First-principles data

compound; space group; system; method; remark; maximum zone-center phonon frequency (no LO-TO splitting) [cm-1]; expt.
intermetallic ZnLaSn; P4/nmm; -; MACE-MPA-0 (machine-learned potential); without LO-TO splitting; 153; -
niobium tin oxide NbSnO4; P2_13; -; GGA-PBEsol; without LO-TO splitting; 890; -
Li2BaSiS4; I-42m; -; r²SCAN; without LO-TO splitting; 510; -
potassium copper chloride KCuCl2; I-42d; +1.5% biaxial strain in the (001) plane; r²SCAN; without LO-TO splitting; 258; -
platinum nickel silicide PtNi2Si2; P4/mbm; -; GGA-PBEsol; without LO-TO splitting; 422; -
Lu4P3Sb; Cmmm; -; GGA-PBEsol; without LO-TO splitting; 309; -
Hf3CO2; Immm; +1% biaxial strain in the (001) plane; CHGNet 0.3.0 (machine-learned potential); without LO-TO splitting; 598; -
intermetallic RhPt2Zn; Cmmm; -; r²SCAN; without LO-TO splitting; 227; -
intermetallic VIr2Zn; P4/mmm; +1% biaxial strain in the (001) plane; PET-OMat-S (machine-learned potential); without LO-TO splitting; 272; -
HgZnSe2; Cm; at 4 GPa; PET-MAD-S 1.6 (machine-learned potential); without LO-TO splitting; 240; -
γ′-TiNi3; -; -; GGA-PBEsol; without LO-TO splitting; 280; -
half-Heusler VFeSb; -; at 2.5 GPa; MACE-MPA-0 (machine-learned potential); without LO-TO splitting; 224; -
intermetallic MoTi2Al; Fm-3m; -; r²SCAN; without LO-TO splitting; 343; -
magnesium lutetium titanium oxide MgLu2TiO6; R-3; -; r²SCAN; without LO-TO splitting; 725; -
Ba2NiSbO6; Fm-3m; -; PET-OMat-S (machine-learned potential); without LO-TO splitting; 637; -
barium strontium zinc silicide BaSrZnSi; R3m; -; GGA-PBEsol; without LO-TO splitting; 300; -
scandium yttrium aluminum nitride Sc2YAlN4; P4mm; -; r²SCAN; "doubtful: two programs disagree under PBEsol; without LO-TO splitting"; 778; -
BaPBiO6; P312; -; HSE; without LO-TO splitting; 735; -
intermetallic V6Mo; R-3; +3% biaxial strain in the (0001) plane, other dimensions held; GGA-PBEsol; without LO-TO splitting; 226; -
antiperovskite Co3MgC; -; -; r²SCAN; "doubtful: the cell isn't fully relaxed; without LO-TO splitting"; 638; -
In4Ga2P3As3; P3m1; at 1 GPa; r²SCAN; without LO-TO splitting; 370; -
gamma-InSe; R3m; -1% uniaxial strain along [1-100]; HSE06+D3; without LO-TO splitting; 232; unstrained InSe (γ (3R), R3m): highest zone-centre phonon 225 cm⁻¹ (single crystal, A1 nonpolar mode, Raman scattering)
intermetallic AgCuIn; I4mm; -4.5% biaxial strain in the (100) plane, other dimensions held; r²SCAN; without LO-TO splitting; 188; -
BaMgSiSn2; I-4m2; on the lattice of BaMgGaSn2; SevenNet-0 (machine-learned potential); without LO-TO splitting; 206; -